Relaxed structures from a DFT study of an O vacancy near the interface of amorphous ZrO2 on amorphous SiO2

They can include metastable forms and reference structures, such as a clean host or a free molecule. Learned potentials proposed many of the starting structures, and made any amorphous part.

A periodic cell (O299Si70Zr80, charge +1, net moment 1 μB), relaxed in HSE06:
449
Lattice="11 11 0 -11 11 0 0 0 24.5741" pbc="T T T"
Zr -2.974 7.398 0.131
O -3.977 14.707 0.095
O 7.043 14.656 0.104
Zr -2.955 18.379 0.142
Si -3.004 13.405 0.215
Si 8.035 13.369 0.211
Zr -7.741 10.757 0.307
Zr 3.288 10.783 0.259
O 0.748 8.733 0.514
O 0.823 19.7 0.518
O 1.214 3.316 0.565
O 1.203 14.297 0.584
Zr -6.676 7.59 0.939
Zr 4.332 7.614 0.913
O 7.129 12.233 0.995
O -3.955 12.286 0.971
O -1.673 2.807 1.12
O -1.706 13.843 1.117
Zr -0.4 4.644 1.186
O -4.784 8.045 1.239
Zr -0.385 15.669 1.187
O 6.241 8.051 1.252
Zr -0.211 10.372 1.33
O 1.602 11.285 1.31
Zr -0.214 21.309 1.264
O -1.984 8.759 1.412
O -9.486 11.391 1.363
O -1.977 19.776 1.417
O -2.287 5.909 1.532
Zr -3.73 10.125 1.519
Zr 7.258 10.093 1.531
O -2.273 16.905 1.555
O -7.608 9.318 1.94
O 3.405 9.279 1.924
O -7.011 11.899 1.925
O 3.96 11.9 1.922
O -1.96 11.162 2.033
O 9.169 11.173 2.136
Zr 2.212 13.133 2.124
Zr -8.654 13.215 2.059
O 0.66 5.857 2.333
O 0.655 16.894 2.338
O 3.467 6.712 2.508
O 3.445 17.72 2.533
O -6.873 14.406 2.587
O 4.158 14.385 2.574
Zr -5.324 12.975 2.771
Zr 5.621 12.967 2.778
O 0.204 9.116 2.989
O -5.151 10.827 2.978
O 5.82 10.795 2.974
O 0.186 12.53 2.993
O -3.629 14.06 3.05
O 7.335 14.071 3.012
O 0.218 20.12 2.975
Zr -1.905 1.929 3.185
Zr -3.128 5.051 3.213
Zr -1.736 12.922 3.158
O -1.24 4.171 3.263
Zr 1.655 7.648 3.273
O -3.468 9.138 3.33
O 7.549 9.155 3.348
O -1.173 15.162 3.272
Zr -3.081 16.029 3.264
Zr 1.667 18.671 3.299
O 1.312 3.332 3.408
Zr -1.66 8.293 3.439
O 1.594 14.53 3.481
Zr -1.639 19.313 3.461
Zr -7.297 10.503 3.579
Zr 3.699 10.461 3.552
O -5.055 5.52 3.707
O -4.997 16.55 3.723
Zr 4.044 5.148 3.772
Zr 3.97 16.077 3.753
O -8.582 12.021 3.895
O 2.537 12.025 3.982
Zr 0.353 4.998 4.374
O -2.669 6.676 4.387
O -2.81 11.616 4.42
O 8.116 11.628 4.445
Zr 0.393 16.026 4.4
O -2.624 17.688 4.415
O -0.078 7.117 4.453
O 2.731 8.76 4.54
O -0.058 18.147 4.478
O 2.204 5.964 4.619
O -8.264 8.81 4.554
O -5.717 12.704 4.673
O 5.327 12.706 4.693
O 2.206 17.012 4.675
Zr -4.299 10.095 4.908
Zr 6.666 10.095 4.92
Zr 1.139 2.008 5.127
Zr 1.133 13.017 5.072
O -1.002 2.32 5.178
O -1.737 9.09 5.347
O -6.298 10.182 5.267
O 4.675 10.17 5.268
O -1 13.361 5.256
O 3.858 3.881 5.382
O 3.878 14.892 5.415
O -1.714 20.118 5.356
O -3.391 4.421 5.516
O -4.836 8.178 5.543
O 6.158 8.171 5.545
O -3.355 15.445 5.538
O 4.488 6.282 5.67
O -10.711 11.173 5.725
O 0.286 11.184 5.722
O 4.482 17.3 5.684
Zr -4.463 6.22 5.778
Zr -4.435 17.227 5.827
O 1.269 3.916 5.865
O 1.265 14.908 5.901
O -0.838 5.307 6.069
Zr 9.209 11.345 6.145
Zr -1.789 11.389 6.148
O -0.812 16.334 6.102
Zr -6.855 8.387 6.245
Zr 4.13 8.38 6.242
Zr -1.175 7.319 6.285
Zr -1.156 18.33 6.306
Zr 4.45 13.202 6.45
Zr -6.535 13.222 6.455
Zr -1.956 3.639 6.633
Zr 2.759 5.159 6.678
O -8.556 12.632 6.716
O 2.423 12.64 6.717
Zr -1.917 14.654 6.674
Zr 2.768 16.167 6.7
O 7.307 10.645 6.77
O -3.686 10.676 6.757
O -2.936 6.776 7.15
O 0.458 8.06 7.206
O 8.405 12.828 7.233
O -2.917 17.802 7.176
O 0.483 19.065 7.226
Zr 0.866 10.105 7.26
O -2.604 12.856 7.256
Zr 0.888 21.103 7.27
O -8.177 9.715 7.428
O 2.802 9.696 7.428
O 3.161 7.014 7.552
O 4.891 11.546 7.634
O -6.098 11.563 7.638
O 3.176 18.024 7.579
O -5.061 13.885 7.694
O 5.934 13.862 7.693
O 9.862 10.343 7.836
O -1.147 10.358 7.835
O 3.445 3.681 8.017
O -5.897 8.739 8.001
O 5.091 8.733 7.994
O 3.444 14.673 8.035
O 0.073 3.026 8.117
O 1.252 5.514 8.109
O 1.269 16.512 8.135
O -5.164 5.753 8.205
O 0.054 14.04 8.155
O -5.138 16.768 8.182
Zr -4.213 11.974 8.336
Zr 6.78 11.961 8.33
O -2.163 4.252 8.542
Zr 1.848 13.236 8.646
O -2.164 15.257 8.595
Zr 1.859 2.233 8.662
O -10.017 11.407 8.79
O 0.976 11.408 8.787
Zr 1.664 7.413 8.897
Zr 1.675 18.409 8.92
Zr -3.192 6.03 9.065
Zr -6.968 10.346 9.076
Zr 4.012 10.342 9.072
Zr -3.18 17.044 9.091
Zr -0.155 4.618 9.341
O -1.193 6.483 9.392
Zr -6.094 7.358 9.445
Zr 4.908 7.362 9.446
Zr -5.862 14.997 9.367
Zr 5.135 14.985 9.364
Zr -0.144 15.628 9.382
O -1.177 17.501 9.39
O 3.378 12.286 9.648
O 0.421 8.915 9.719
O -4.908 10.441 9.71
O 6.072 10.438 9.713
O 8.436 12.087 9.743
O -7.607 12.292 9.65
O 0.427 19.916 9.744
O -7.804 8.502 9.767
O 3.19 8.488 9.76
Zr -0.859 10.774 9.83
Zr 10.14 10.763 9.831
O -2.556 12.105 9.752
O -4.062 7.591 9.922
O 6.935 7.606 9.923
O 3.819 5.771 10.048
O 3.799 16.781 10.064
O -5.001 13.211 10.166
O 5.994 13.197 10.165
O -4.087 4.601 10.293
O -4.102 15.622 10.305
O 1.408 3.537 10.411
O 1.411 14.538 10.442
O 1.097 6.259 10.606
O 1.092 17.25 10.62
Zr -2.997 13.889 10.706
Zr 7.99 13.868 10.709
O -1.925 9.266 10.779
O 9.074 9.266 10.792
O -1.154 3.703 10.994
O -1.144 14.714 11.03
Zr -0.578 7.652 11.053
Zr -3.936 9.354 11.124
Zr 7.057 9.36 11.126
Zr -0.578 18.65 11.064
O -0.129 0.938 11.186
O -0.124 11.94 11.193
O -6.986 14.637 11.152
O 4.021 14.635 11.152
O -5.878 8.326 11.432
O 5.114 8.323 11.429
O -7.1 10.578 11.421
O 3.876 10.568 11.427
Zr 2.62 5.069 11.599
Zr -6.783 12.664 11.567
Zr 4.2 12.657 11.56
Zr 2.622 16.066 11.6
Zr 0.259 2.624 12.044
O -2.058 17.62 12.023
O -2.031 6.643 12.068
Zr 0.264 13.616 12.076
O -3.643 10.87 12.308
O 7.356 10.877 12.307
Si -6.809 9.296 12.358
Si 4.187 9.29 12.362
O -8.618 12.895 12.509
O 2.386 12.905 12.531
O -3.068 13.392 12.573
O 7.911 13.397 12.581
O 0.389 7.853 12.729
O 0.389 18.756 12.748
O -5.504 12.578 13.046
O 5.475 12.57 13.038
O 1.016 4.35 13.142
O 7.265 8.19 13.13
O 3.489 5.884 13.185
O -3.735 8.206 13.151
O -8.067 8.692 13.17
O 2.956 8.673 13.207
Si -3.947 12.172 13.202
Si 7.032 12.173 13.201
O 0.981 15.333 13.206
O 3.492 16.9 13.174
Si -2.595 7.066 13.496
Si -2.618 18.02 13.46
O -5.78 9.735 13.566
O 5.23 9.729 13.559
O 0.306 1.882 13.903
O 0.319 12.844 13.93
Si -9.162 12.421 13.993
Si 1.86 12.417 14.018
O -9.036 10.849 14.134
O 2.042 10.851 14.164
Si 0.08 7.615 14.285
Si -4.828 8.673 14.313
Si 6.176 8.651 14.295
O -3.31 16.825 14.289
Si 0.062 18.561 14.306
O -1.352 4.18 14.439
O -3.272 5.886 14.357
O -1.545 18.753 14.432
O -1.521 7.82 14.452
Si -8.705 9.347 14.525
Si 4.326 17.052 14.545
Si 0.243 4.581 14.593
Si 4.327 6.035 14.555
O -5.642 7.321 14.591
O 5.369 7.295 14.558
Si 2.339 9.345 14.563
O -1.373 15.163 14.558
O -3.513 11.893 14.73
O 7.446 11.895 14.733
Si 0.228 15.556 14.666
O 0.44 6.157 14.838
O -5.958 15.597 14.8
O 5.081 15.631 14.767
O 0.424 17.132 14.926
O 0.983 8.668 15.094
O -8.24 13.149 15.077
O 2.778 13.155 15.1
O 0.951 19.657 15.073
Si -2.585 4.778 15.326
O 7.053 9.361 15.45
Si -2.648 15.791 15.357
O -3.943 9.383 15.466
O -7.637 9.312 15.732
O 3.393 9.3 15.786
O -3.77 3.825 15.914
O 3.517 6.324 15.947
Si -3.307 10.841 15.918
Si 7.619 10.837 15.918
O -3.812 14.809 15.944
O 3.471 17.293 15.918
O 0.695 3.885 15.976
O 0.693 14.85 16.043
Si 5.615 14.933 16.132
Si -5.43 14.888 16.165
O -1.765 10.89 16.439
O 4.956 13.483 16.431
O 9.141 10.908 16.48
O -6.1 13.436 16.461
O -1.86 5.446 16.603
Si -7.653 12.99 16.571
Si 3.421 13.008 16.571
O -2.039 16.601 16.613
O 0.237 1.463 17.02
O -7.974 11.508 17.095
O 3.199 11.52 17.12
O 0.338 12.401 17.067
Si -7.656 9.944 17.217
O -4.134 11.281 17.223
O 6.708 11.254 17.177
Si 0.85 2.963 17.287
Si 3.364 9.94 17.269
Si 0.917 13.916 17.335
Si 4.277 6.23 17.386
O -5.96 15.791 17.419
O 5.084 15.846 17.38
Si 4.185 17.205 17.378
O 2.449 2.917 17.553
O 5.497 7.276 17.584
O 2.52 13.911 17.571
O -5.745 7.382 17.672
Si -0.97 11.629 17.654
Si 9.962 11.677 17.652
O -6.227 9.892 17.875
O 4.743 9.733 18.025
Si -2.107 5.726 18.165
O -8.613 9.062 18.169
O 2.318 9.138 18.205
Si -2.056 16.736 18.212
O -3.436 6.555 18.338
Si -4.822 10.398 18.364
Si 6.153 10.36 18.38
O 3.211 6.599 18.543
O -1.82 12.773 18.454
O 9.106 12.817 18.453
O 3.068 17.453 18.523
O 0.111 3.493 18.636
O -0.874 6.57 18.741
O -4.004 9.05 18.739
O 7.067 9.067 18.711
O 0.201 14.418 18.705
O -0.729 17.502 18.705
O -3.284 17.574 18.737
Si -4.582 7.539 18.782
Si 6.491 7.555 18.828
O -0.618 10.544 18.806
O 10.369 10.604 18.795
O -2.246 15.296 18.896
O -2.332 4.351 18.971
Si 2.611 18.856 19.233
Si -1.348 3.12 19.258
Si 2.587 7.927 19.259
Si -1.286 14.075 19.267
O -5.001 11.302 19.667
O 6.017 11.28 19.678
O 1.207 7.517 19.909
O 1.239 18.593 19.977
Si -0.34 7.22 20.105
Si -0.303 18.219 20.081
O -5.065 7.128 20.278
O 5.822 7.255 20.268
Si -1.1 10.208 20.318
Si 9.909 10.202 20.296
O -7.333 8.342 20.379
O -1.103 19.595 20.4
O 3.542 8.438 20.483
O -1.09 8.607 20.483
O -2.581 10.759 20.636
O 8.441 10.758 20.668
O -1.343 2.889 20.877
Si -3.981 11.514 20.878
Si 7.03 11.497 20.895
O -1.34 13.885 20.89
O -3.793 13.096 21.037
O 7.207 13.08 21.053
O -0.541 6.166 21.327
Si -6.257 7.544 21.291
Si 4.658 7.612 21.32
O -0.537 17.181 21.314
O -0.051 21.891 21.341
O -0.098 10.938 21.369
Si -2.639 2.858 21.857
O 3.923 6.293 21.904
Si -2.646 13.868 21.856
O 3.972 17.265 21.915
O -3.201 4.318 22.243
O 6.313 10.938 22.22
O -4.693 10.957 22.204
O -3.202 15.337 22.227
O -5.602 8.489 22.459
O 5.357 8.495 22.513
O 1.02 1.863 22.814
O 1.022 7.531 22.807
Si -10.558 11.332 22.802
Si 0.423 11.364 22.826
O 0.998 12.894 22.817
O 1.047 18.512 22.797
Si -0.348 6.608 22.873
O -5.805 15.249 22.885
O 5.199 15.208 22.921
Si -0.335 17.605 22.863
O 2.601 4.112 22.98
O 2.596 15.124 23.002
Si 3.867 5.162 23.072
Si 3.884 16.142 23.092
Si 6.108 9.737 23.241
Si -4.915 9.752 23.214
O -9.266 10.288 23.167
O 1.71 10.306 23.151
O -1.593 7.491 23.345
O -2.454 13.086 23.282
O 8.58 13.066 23.275
Si -4.312 4.604 23.394
Si -4.318 15.637 23.369
O -1.562 18.497 23.363
Si 1.971 2.82 23.732
Si 1.573 8.707 23.73
Si 1.968 13.823 23.744
Si 1.619 19.673 23.716
O -4.223 6.131 23.83
O -4.22 17.166 23.802
O -0.245 5.391 23.946
O -0.233 16.387 23.935
O -3.552 9.384 24.018
O 7.483 9.36 24.015
O 10.423 11.015 23.986
O -0.567 11.068 24.04
O -7.808 8.622 24.084
O 3.154 8.647 24.086
O 3.087 12.815 24.348
O -7.917 12.834 24.397
O 3.909 5.943 24.482
O -5.816 10.319 24.456
O 5.25 10.289 24.521
O 3.922 16.928 24.499

A periodic cell (O299Si70Zr80), relaxed in HSE06:
449
Lattice="11 11 0 -11 11 0 0 0 24.5741" pbc="T T T"
O -3.975 14.713 0.083
O 7.029 14.673 0.098
Zr -2.953 18.381 0.135
Zr -2.952 7.377 0.152
Si -3.012 13.402 0.208
Si 8.013 13.379 0.209
Zr -7.704 10.787 0.256
Zr 3.3 10.79 0.26
O 0.744 8.761 0.523
O 0.804 19.697 0.531
O 1.226 3.278 0.558
O 1.208 14.295 0.581
Zr -6.667 7.613 0.932
Zr 4.329 7.613 0.923
O 7.088 12.249 0.975
O -3.97 12.286 0.95
O -1.693 2.816 1.111
O -1.708 13.839 1.104
Zr -0.362 4.629 1.203
O -4.761 8.027 1.246
O 6.24 8.041 1.24
Zr -0.391 15.665 1.182
O -9.415 11.296 1.304
O 1.62 11.294 1.303
Zr -0.203 21.345 1.304
O -1.982 8.754 1.425
Zr -0.206 10.405 1.356
O -1.981 19.764 1.415
O -2.269 5.882 1.534
Zr -3.746 10.114 1.509
Zr 7.264 10.101 1.519
O -2.276 16.893 1.535
O -7.598 9.286 1.937
O 3.419 9.292 1.931
O -7.038 11.912 1.911
O 3.975 11.911 1.918
O -1.981 11.166 2.025
O 9.11 11.169 2.092
Zr -8.803 13.126 2.115
Zr 2.221 13.134 2.119
O 0.67 5.886 2.337
O 0.652 16.887 2.334
O 3.46 6.72 2.515
O 3.457 17.71 2.519
O -6.832 14.415 2.598
O 4.169 14.395 2.576
Zr -5.354 12.989 2.754
Zr 5.648 12.979 2.767
O 0.207 9.138 2.999
O -5.165 10.823 2.964
O 5.838 10.81 2.972
O 0.173 12.491 2.966
O -3.63 14.052 3.026
O 7.373 14.055 3.019
O 0.21 20.118 2.987
Zr -1.815 1.909 3.156
Zr -3.09 5.021 3.221
Zr -1.745 12.92 3.15
Zr -3.1 16.016 3.235
O -1.18 4.163 3.258
Zr 1.662 7.667 3.284
O 7.545 9.149 3.337
O -3.468 9.153 3.337
O -1.181 15.16 3.262
Zr 1.674 18.672 3.281
Zr -1.658 8.308 3.447
Zr -1.645 19.301 3.449
O 1.489 3.474 3.476
O 1.564 14.508 3.474
Zr -7.289 10.49 3.55
Zr 3.72 10.476 3.554
O -5.023 5.522 3.695
Zr 3.999 16.093 3.744
O -5.015 16.54 3.707
Zr 4.012 5.111 3.753
O -8.529 12.007 3.944
O 2.542 12.032 3.977
Zr 0.389 5.027 4.396
O -2.659 6.684 4.383
O -2.806 11.621 4.421
O 8.163 11.623 4.427
Zr 0.389 16.025 4.39
O -2.638 17.676 4.39
O -0.072 7.143 4.466
O 2.742 8.788 4.545
O -0.06 18.14 4.474
O -8.263 8.789 4.552
O 2.215 6.009 4.655
O -5.681 12.7 4.681
O 5.343 12.713 4.689
O 2.212 17.002 4.66
Zr -4.311 10.125 4.899
Zr 6.69 10.103 4.91
Zr 1.123 2.036 5.076
Zr 1.135 13.018 5.067
O -0.998 2.347 5.18
O -0.997 13.363 5.246
O -6.307 10.183 5.26
O 4.698 10.179 5.267
O 3.879 3.893 5.404
O -1.728 9.105 5.357
O 3.883 14.894 5.406
O -1.728 20.103 5.352
O -3.368 4.431 5.507
O -4.827 8.196 5.537
O 6.172 8.183 5.539
O -3.366 15.434 5.516
Zr -4.44 6.243 5.745
O 4.501 6.298 5.678
O -10.715 11.186 5.712
O 0.292 11.187 5.718
O 4.502 17.303 5.667
Zr -4.437 17.232 5.779
O 1.275 3.933 5.907
O 1.268 14.908 5.895
O -0.827 5.33 6.087
Zr -1.784 11.385 6.146
Zr 9.221 11.365 6.138
O -0.817 16.329 6.091
Zr -6.849 8.39 6.233
Zr 4.144 8.384 6.236
Zr -1.167 7.336 6.295
Zr -1.156 18.331 6.299
Zr -6.537 13.207 6.437
Zr 4.461 13.208 6.438
Zr -1.938 3.653 6.63
Zr 2.772 5.166 6.687
O -8.553 12.626 6.713
O 2.43 12.642 6.709
Zr -1.934 14.656 6.651
Zr 2.771 16.168 6.683
O -3.684 10.679 6.756
O 7.319 10.661 6.763
O -2.935 6.783 7.149
O 0.471 8.07 7.219
Zr -10.102 10.12 7.243
O 8.413 12.844 7.231
O -2.923 17.782 7.159
O 0.48 19.076 7.22
Zr 0.882 10.113 7.254
O -2.595 12.855 7.254
O -8.173 9.706 7.424
O 2.817 9.707 7.423
O 3.175 7.025 7.568
O -6.094 11.555 7.637
O 4.9 11.556 7.631
O 3.177 18.022 7.563
O -5.062 13.874 7.696
O 5.94 13.871 7.689
O 9.875 10.346 7.828
O -1.134 10.359 7.835
O 3.449 3.683 8.032
O -5.893 8.736 7.999
O 5.102 8.74 7.993
O 3.448 14.68 8.03
O 0.07 3.028 8.138
O 1.263 5.523 8.129
O 1.267 16.518 8.122
O -5.167 5.756 8.223
O 0.069 14.034 8.158
O -5.152 16.759 8.208
Zr -4.21 11.974 8.33
Zr 6.791 11.968 8.321
O -2.159 4.258 8.547
Zr 1.867 2.236 8.63
Zr 1.861 13.239 8.636
O -2.155 15.258 8.577
O -10.005 11.401 8.784
O 0.991 11.407 8.787
Zr 1.673 7.418 8.909
Zr 1.677 18.416 8.902
Zr -3.192 6.029 9.061
Zr -6.972 10.35 9.069
Zr 4.024 10.347 9.066
Zr -3.185 17.035 9.077
Zr -0.148 4.624 9.348
O -1.195 6.49 9.399
Zr -6.087 7.363 9.443
Zr 4.908 7.361 9.439
Zr -5.861 14.992 9.363
Zr 5.14 14.99 9.36
Zr -0.141 15.629 9.368
O -1.181 17.501 9.384
O -7.608 12.296 9.649
O 3.388 12.291 9.648
O 0.424 8.918 9.737
O -4.908 10.44 9.712
O 6.083 10.442 9.707
O 8.442 12.086 9.738
O -7.803 8.5 9.763
O 3.196 8.502 9.762
Zr -0.849 10.771 9.828
Zr 10.156 10.755 9.82
O -2.555 12.098 9.752
O 0.429 19.913 9.753
O -4.056 7.592 9.929
O 6.938 7.602 9.916
O 3.807 5.783 10.06
O 3.799 16.786 10.062
O -4.999 13.205 10.172
O 5.998 13.2 10.164
O -4.081 4.6 10.296
O -4.088 15.61 10.303
O 1.415 3.546 10.42
O 1.418 14.545 10.443
O 1.094 6.266 10.62
O 1.093 17.251 10.605
Zr -2.993 13.88 10.708
Zr 7.999 13.867 10.702
O -1.924 9.27 10.782
O 9.08 9.263 10.788
O -1.15 3.706 11.001
O -1.141 14.711 11.022
Zr -0.579 7.653 11.058
Zr -3.935 9.358 11.12
Zr 7.065 9.359 11.111
Zr -0.576 18.64 11.056
O -0.127 0.936 11.18
O -0.122 11.943 11.193
O -6.977 14.641 11.156
O 4.026 14.642 11.152
O -5.876 8.328 11.436
O 5.121 8.328 11.427
O -7.1 10.581 11.421
O 3.887 10.575 11.428
Zr 2.62 5.069 11.596
Zr -6.778 12.666 11.559
Zr 4.21 12.663 11.555
Zr 2.625 16.074 11.586
Zr 0.267 2.623 12.033
O -2.06 17.614 12.02
O -2.03 6.646 12.084
Zr 0.272 13.622 12.067
O -3.646 10.866 12.32
O 7.352 10.867 12.309
Si -6.81 9.299 12.355
Si 4.193 9.293 12.358
O -8.613 12.895 12.509
O 2.392 12.907 12.529
O -3.067 13.388 12.579
O 7.918 13.389 12.575
O 0.385 7.859 12.738
O 0.393 18.727 12.746
O -5.506 12.578 13.049
O 5.481 12.573 13.04
O 1.01 4.348 13.147
O 7.265 8.187 13.127
O 3.484 5.883 13.193
O -3.738 8.21 13.161
O -8.073 8.694 13.163
O 2.956 8.677 13.198
Si -3.95 12.172 13.207
Si 7.036 12.169 13.197
O 0.97 15.334 13.212
O 3.489 16.901 13.174
Si -2.596 7.073 13.508
Si -2.621 18.016 13.454
O -5.79 9.737 13.572
O 5.227 9.728 13.566
O 0.306 1.883 13.898
O 0.32 12.846 13.924
Si -9.162 12.422 13.989
Si 1.86 12.416 14.012
O -9.04 10.851 14.136
O 2.034 10.849 14.161
Si 0.077 7.614 14.292
Si 6.177 8.649 14.291
Si -4.834 8.676 14.317
O -3.314 16.822 14.287
Si 0.061 18.549 14.303
O -1.36 4.178 14.445
O -3.273 5.895 14.373
O -1.546 18.747 14.427
O -1.522 7.827 14.466
Si -8.711 9.346 14.518
Si 4.321 17.054 14.544
Si 0.236 4.577 14.593
Si 4.326 6.035 14.558
O -5.647 7.323 14.596
O 5.37 7.293 14.56
Si 2.338 9.343 14.555
O -1.38 15.162 14.576
O -3.519 11.896 14.74
O 7.451 11.893 14.731
Si 0.222 15.55 14.672
O 0.43 6.154 14.844
O -5.961 15.595 14.807
O 5.079 15.634 14.77
O 0.418 17.126 14.943
O 0.989 8.662 15.099
O 2.777 13.147 15.1
O -8.244 13.151 15.077
O 0.945 19.653 15.064
Si -2.586 4.782 15.335
O 7.055 9.357 15.448
Si -2.656 15.798 15.364
O -3.954 9.388 15.474
O -7.644 9.309 15.726
O 3.392 9.301 15.779
O -3.774 3.831 15.924
Si -3.31 10.842 15.925
Si 7.619 10.832 15.915
O 3.464 17.291 15.917
O 0.688 3.882 15.979
O 3.521 6.326 15.954
O -3.816 14.813 15.954
O 0.69 14.839 16.047
Si 5.611 14.936 16.134
Si -5.435 14.885 16.171
O -1.764 10.883 16.44
O 4.956 13.484 16.43
O 9.139 10.902 16.484
O -6.104 13.432 16.464
O -1.854 5.442 16.612
Si -7.659 12.989 16.57
Si 3.422 13.004 16.57
O -2.058 16.623 16.618
O 0.232 1.458 17.024
O -7.978 11.506 17.092
O 3.21 11.516 17.123
O 0.34 12.387 17.075
Si -7.656 9.943 17.208
O 6.705 11.247 17.173
O -4.121 11.283 17.242
Si 0.844 2.959 17.288
Si 3.365 9.934 17.263
Si 0.917 13.905 17.338
Si 4.282 6.228 17.391
O -5.969 15.781 17.428
O 5.072 15.845 17.383
Si 4.174 17.204 17.378
O 2.443 2.914 17.555
O 5.516 7.258 17.585
O 2.521 13.903 17.572
O -5.757 7.38 17.675
Si -0.972 11.619 17.659
Si 9.958 11.672 17.656
O -6.22 9.894 17.851
O 4.745 9.713 18.012
Si -2.112 5.723 18.172
O -8.609 9.064 18.165
O 2.316 9.141 18.201
Si -2.053 16.74 18.218
O -3.448 6.546 18.327
Si -4.822 10.391 18.368
Si 6.149 10.353 18.375
O -1.823 12.769 18.449
O 9.098 12.815 18.449
O 3.218 6.606 18.545
O 3.055 17.453 18.522
O 0.103 3.489 18.637
O -4.007 9.04 18.737
O 7.066 9.063 18.713
O 0.203 14.406 18.708
O -0.719 17.498 18.706
O -0.888 6.57 18.76
Si -4.589 7.531 18.781
Si 6.495 7.551 18.837
O -0.629 10.538 18.817
O 10.364 10.604 18.803
O -3.271 17.577 18.771
O -2.242 15.292 18.883
O -2.341 4.347 18.975
Si 2.611 18.861 19.233
Si -1.357 3.115 19.26
Si 2.586 7.931 19.259
Si -1.289 14.07 19.264
O -5.017 11.275 19.683
O 5.999 11.276 19.669
O 1.204 7.517 19.901
O 1.238 18.611 19.978
Si -0.339 7.216 20.119
Si -0.301 18.221 20.083
O -5.066 7.12 20.277
O 5.811 7.254 20.27
Si -1.107 10.204 20.332
Si 9.894 10.199 20.301
O -7.324 8.348 20.368
O -1.113 19.59 20.396
O 3.537 8.444 20.484
O -1.087 8.603 20.5
O -2.594 10.745 20.643
O 8.419 10.748 20.655
O -1.356 2.883 20.877
Si -3.994 11.499 20.892
Si 7.013 11.494 20.887
O -1.352 13.879 20.883
O -3.804 13.082 21.031
O 7.195 13.077 21.041
O -0.52 6.16 21.34
Si -6.258 7.544 21.289
Si 4.648 7.612 21.324
O -0.522 17.181 21.314
O -0.112 10.943 21.38
O -0.086 21.891 21.357
Si -2.659 13.862 21.849
Si -2.655 2.855 21.854
O 3.911 6.293 21.902
O 3.959 17.27 21.902
O -3.213 4.319 22.23
O -4.698 10.95 22.226
O 6.297 10.937 22.211
O -3.216 15.331 22.208
O -5.597 8.483 22.456
O 5.349 8.496 22.511
O 0.986 1.873 22.799
O 1.034 7.535 22.821
Si -10.576 11.336 22.815
Si 0.423 11.371 22.835
O 1.002 12.9 22.809
O 1.05 18.517 22.807
Si -0.326 6.596 22.891
O 5.192 15.225 22.912
O -5.811 15.253 22.88
Si -0.327 17.608 22.866
O 2.593 4.114 22.981
O 2.592 15.131 22.998
Si 3.858 5.162 23.075
O 1.71 10.311 23.147
Si 3.875 16.155 23.089
Si -4.886 9.725 23.226
Si 6.107 9.736 23.238
O -9.286 10.288 23.154
O -2.463 13.082 23.272
O 8.554 13.066 23.271
Si -4.318 4.619 23.385
O -1.575 7.469 23.36
Si -4.323 15.64 23.359
O -1.565 18.492 23.35
Si 1.976 2.799 23.713
Si 1.571 8.719 23.744
Si 1.972 13.826 23.74
Si 1.606 19.686 23.735
O -4.219 6.145 23.814
O -4.217 17.17 23.783
O -0.231 16.384 23.931
O -0.21 5.377 23.956
O -3.513 9.355 24.002
O 7.486 9.36 24.001
O 10.42 11.033 24.014
O -7.81 8.644 24.073
O 3.153 8.657 24.097
O -0.56 11.088 24.056
O -7.897 12.777 24.272
O 3.097 12.82 24.335
O 3.907 5.949 24.479
O -5.752 10.259 24.508
O 5.258 10.289 24.52
O 3.915 16.949 24.488
